Calculated properties

SrLa7Mn8O24 in Pm-3m by r2SCAN+U → average volume per atom 11.8 Å^3/atom
Sc₃YLa₃Se₈ in R-3m by r2SCAN+rVV10 → average volume per atom 25.2 Å^3/atom